Simulation summary

Calculations on LaSbS₃ (P2₁/c) with r²SCAN+D4 yield a bulk modulus K of 14 GPa.
With DFT (r2SCAN), we obtain for intermetallic Fe₅Ni₃ (Cmmm) a bulk modulus K of 180 GPa.
Calculations on K₃MnO₃ (potassium manganese oxide) (P2₁/c) with r²SCAN+U yield a bulk modulus K of 42 GPa.
Calculations on LiMnTiO₄ (lithium manganese titanium oxide) (P4₃22) with r²SCAN+U yield a bulk modulus K of 122 GPa.
Calculations on AlVO4 (C2/m) with r²SCAN+U yield a bulk modulus K of 177 GPa.
Calculations on BaLa2Sc2O7 (I4/mmm) with DFT (r2SCAN) yield a bulk modulus K of 147 GPa.
With r²SCAN+rVV10, we obtain for CaSn₂O₃ (calcium tin oxide) (Pnma) a bulk modulus K of 32 GPa.
With DFT (r2SCAN), we obtain for Fe₆Ga₂B (iron gallium boride) (P-62m) a bulk modulus K of 161 GPa.